DFT results

Task: estimate the rigid-ion Morse (force field) result for MgZnO2 [P-6m2] (under uniaxial strain of -0.8% in the [0001] direction).
Answer: E(ε) − E(0) 0.486 meV/atom and uniaxial stress (tension positive) -1.798 GPa

Q: What does PET-OMAD-S (machine-learned potential) give for LiPd [P-6m2] (+3% biaxial strain in the (10-10) plane, other dimensions held)?
A: The E(ε) − E(0) is 14.10 meV/atom and the mean in-plane stress (negative in compression) is 5.188 GPa.

Q: What does MACE-MPA-0 (machine-learned potential) give for IrCoAl4 [Cmmm] (-1.5% uniaxial strain along [100])?
A: The E(ε) − E(0) is 3.624 meV/atom and the uniaxial stress (tension positive) is -4.921 GPa.

Task: estimate the PBEsol result for Ga5AlAs6 [R3] (biaxially strained by +1.2% in the (0001) plane).
Answer: E(ε) − E(0) 3.283 meV/atom and mean in-plane stress (negative in compression) 1.889 GPa

Task: estimate the PET-OMAD-S (machine-learned potential) result for Ti2CN [R-3m] (biaxially strained by +3% in the (0001) plane).
Answer: E(ε) − E(0) 26.22 meV/atom and mean in-plane stress (negative in compression) 13.99 GPa

Q: What does LDA give for cubic SrTiO3 [Pm-3m] (biaxially strained by +3% in the (001) plane)?
A: The E(ε) − E(0) is 25.31 meV/atom and the mean in-plane stress (negative in compression) is 11.11 GPa.

Q: What does PBEsol give for Ga2AlP3 [I-4m2] (biaxially strained by +0.75% in the (001) plane)?
A: The E(ε) − E(0) is 0.879 meV/atom and the mean in-plane stress (negative in compression) is 1.000 GPa.

Task: estimate the PET-MAD-S 1.6 (machine-learned potential) result for SrI2 [Pnma] (under uniaxial strain of +0.75% in the [100] direction).
Answer: E(ε) − E(0) 0.170 meV/atom and uniaxial stress (tension positive) 0.164 GPa

Q: What does PET-OMat-S (machine-learned potential) give for Fe2P-type Pd2Ge (biaxially strained by +3% in the (10-10) plane)?
A: The E(ε) − E(0) is 9.229 meV/atom and the mean in-plane stress (negative in compression) is 2.946 GPa.

Task: estimate the PBE+D3 result for GeSiS4 [I-4] (under uniaxial strain of +3% in the [001] direction).
Answer: E(ε) − E(0) 1.347 meV/atom and uniaxial stress (tension positive) 0.637 GPa

Task: estimate the r2SCAN result for InAlPSb [R3m] (biaxially strained by +1% in the (0001) plane).
Answer: E(ε) − E(0) 2.216 meV/atom and mean in-plane stress (negative in compression) 1.286 GPa

Task: estimate the CHGNet 0.3.0 (machine-learned potential) result for GaAl2N3 [P3m1] (biaxially strained by +2% in the (0001) plane).
Answer: E(ε) − E(0) 9.134 meV/atom and mean in-plane stress (negative in compression) 6.174 GPa

Task: estimate the MACE-MPA-0+D3(BJ) (machine-learned potential) result for In4TeSeS2 [P3m1] (+2% biaxial strain in the (0001) plane).
Answer: E(ε) − E(0) 5.463 meV/atom and mean in-plane stress (negative in compression) 1.407 GPa

Task: estimate the PBEsol result for LaScO3 [P63/mmc] (under uniaxial strain of +3% in the [0001] direction).
Answer: E(ε) − E(0) 5.528 meV/atom and uniaxial stress (tension positive) 4.163 GPa

Q: What does GFN1-xTB (tight binding) give for IrCoNi2Si4 [Pm] ((001) in-plane biaxial strain of +2.4%, no out-of-plane cell relaxation) (remark: doubtful: it relaxed to a cell whose proportions differ from the given one's by over 8%)?
A: The E(ε) − E(0) is 13.87 meV/atom and the mean in-plane stress (negative in compression) is 5.987 GPa.

Task: estimate the PET-OMat-S (machine-learned potential) result for TiNiGeSi [Pm] (under uniaxial strain of +3% in the [100] direction).
Answer: E(ε) − E(0) 4.961 meV/atom and uniaxial stress (tension positive) 3.777 GPa